First-principles data

HSE06 hybrid DFT run on orthorhombic In3Ga3PAs5 in #25 finished: cell volume per atom = 25.2 Å^3/atom
HSE06 hybrid DFT run on tetragonal TaWN in #129 finished: cell volume per atom = 12.3 Å^3/atom
r²SCAN+D4 run on tetragonal Mg2Zn3S4Se in #119 finished: cell volume per atom = 21.2 Å^3/atom
PET-OMAD-S (machine-learned potential) run on orthorhombic InGa2P2Sb in #44, uniaxial strain ε = -0.75% along [010] finished: cell volume per atom = 24.3 Å^3/atom
DFT (PBEsol) run on Sr3InPO3 in P63/mmc finished: cell volume per atom = 23.8 Å^3/atom
WC run on Ca2PbSe3 in P-3m1 finished: cell volume per atom = 26.5 Å^3/atom
DFT (PBEsol) run on tetragonal CuAgSn in #129 finished: cell volume per atom = 19.1 Å^3/atom
vdW-DF-cx run on tetragonal Nb3Cu2 in #139 finished: cell volume per atom = 15.4 Å^3/atom
DFT-LDA run on trigonal Mg3Cd3Se2Te4 in #156, +1% biaxial strain parallel to (0001) finished: cell volume per atom = 31.3 Å^3/atom
DFT (PBEsol) run on hexagonal BaCuSi in #187 finished: cell volume per atom = 24.1 Å^3/atom
PBEsol+U run on tetragonal Ti2Ni2InBi in #122 finished: cell volume per atom = 17.0 Å^3/atom
r2SCAN meta-GGA run on tetragonal Mn3Pt2 in #123, uniaxial strain ε = -2% along [100] (remark: not the ground state; doubtful) finished: cell volume per atom = 15.0 Å^3/atom